Simulation summary

Compound	System	Method	Remark	Harmonic wavenumber [cm-1]
(101) surface of α-cristobalite SiO2 with 4.9 Q³ silanols/nm²	band of the bend of OH bonded to Hf (mixed with the torsion of OH bonded to Si; one mode per cell) at the reacting site after the step Hf-O-H* + HfCl4 → Hf-O-HfCl3* + HCl (earlier: HfCl4 binds at O-H and loses Cl as HCl, then H2O replaces the grafted group's Cl with OH, releasing HCl (three times)), slab model with a cell area of 1.6 nm²	rev-vdW-DF2	such values missed their lab check in r2SCAN+rVV10; the product may have lower forms	469